Calculated properties

Q: What does scalar-relativistic LDA give for an isolated Rb⁰–Sr⁰ atom pair (lowest state found, E(AB) − E(A) − E(B)) (remark: not checked against measurements)?
A: The interaction energy (0.7 Å apart) is 700.6 eV, the interaction energy (0.8 Å apart) is 443.5 eV, the interaction energy (0.9 Å apart) is 294.0 eV, the interaction energy (1 Å apart) is 199.5 eV, the interaction energy (1.1 Å apart) is 138.2 eV and the interaction energy (1.2 Å apart) is 97.07 eV.

Q: What does HSE06 give for a vacancy of O next to a vacancy of O in hexagonal La2O3 in P-3m1 (charge +1, spin 1/2, on the O site with 6 La at a mean 2.73 Å and the O site with 4 La at a mean 2.39 Å, about Cs symmetry, nucleus: La with 6 O at 2.33 to 2.76 Å, 3.75 Å from the atom with the most spin)?
A: The net spin on the atom (in its Voronoi cell) is -0.034 electrons, the net s spin on the atom (in its PAW sphere) is -0.002 electrons, the net p spin on the atom (in its PAW sphere) is -0.003 electrons and the net d spin on the atom (in its PAW sphere) is -0.008 electrons.